Crystal	Space group	Case	Functional	Remark	Result
low-cristobalite SiO2 (101) facet terminated by single silanols at 4.9/nm²	-	Hf atom (in H5HfO3Si; bonded to 3 O, and to 2 O of the surface) of the adsorbed product of the step Hf-O-H* + SiH3(NiPr2) → Hf-O-SiH3* + HNiPr2 (earlier: HfCl4 binds at O-H and loses Cl as HCl, then H2O replaces the grafted group's Cl with OH, releasing HCl (three times)), coverage 0.61 × 10¹⁴ cm⁻²	r²SCAN+rVV10	the product may have lower forms	shortest bond length Hf-O 1.92 Å; longest bond length Hf-O 2.02 Å; shortest bond length Hf-O (to the surface) 1.94 Å; longest bond length Hf-O (to the surface) 2.35 Å; height above the adsorbate-free surface's top heavy atom 1.2 Å
glassy AlN	-	reaction Al-N + H2O → Al-OH + H-N of one molecule with one Al-N bond, at one 1.86 Å bond picked for a low product, with the attacked Al bonded to 4 N, and the leaving N to 4 Al at angles of 94°, 101° and 139° to the bond	PBE0-D3(BJ) on r²SCAN+rVV10 geometries	the same calculation in r2SCAN+rVV10 missed its lab check on reaction energies; a learned potential made the glass; other bonds change too; the search is unsure in glasses with a metal; the molecule falls apart with no barrier; the attacked bond doesn't fully break	reaction energy (from the free gas and the empty glass, negative if favourable) -2.43 eV
MgCl2 bulk phase	R-3m	etch reaction MgCl2(s) + 2 PEt3(g) → MgCl2(PEt3)2(g)	HSE06-D3(BJ)//r²SCAN+rVV10	only r2SCAN+rVV10 has a lab check's verdict	overall reaction energy per atom removed 0.28 eV
AlSb	F-43m	antiphase domain boundary on (110), n = 10×10²⁰ cm⁻³	r²SCAN	-	expansion normal to the fault 0.178 Å
cubic AlP	-	As substituting for Al, q = +2, without phonon-carrier scattering	r²SCAN + T-matrix and Boltzmann transport	this method missed its lab check on dopants that give free carriers; the defect's scattering is probably a little low	lattice thermal conductivity at 300 K (1e17 defects/cm³) 106 W/(m K); lattice thermal conductivity at 300 K (1e18 defects/cm³) 105 W/(m K); lattice thermal conductivity at 300 K (1e19 defects/cm³) 95.6 W/(m K); lattice thermal conductivity at 300 K (1e20 defects/cm³) 58.6 W/(m K); lattice thermal conductivity at 300 K (1e21 defects/cm³) 21.7 W/(m K)
adsorbed C2H5 on N/Ti-terminated TiN(100)	-	-	r²SCAN+rVV10//rev-vdW-DF2	the same calculation in rev-vdW-DF2 missed its lab check	formation energy (against CH4(g) and H2(g)) 1.19 eV
gaseous ZnMe(StBu)	-	name: (tert-butanethiolato)(methyl)zinc	ωB97X-D3(BJ)	-	Hirshfeld charge on the Zn atom 0.45 e; Hirshfeld charge on the methyl ligand -0.21 e; Hirshfeld charge on the tert-butanethiolato ligand -0.24 e
a single Rh adatom on Rh(111) with Cu in a quarter of its top layer	-	-	r²SCAN+rVV10	not checked against measurements; the slab's magnetism may be an artefact; the added element's arrangement is assumed	hopping diffusion barrier in the easiest direction 0.179 eV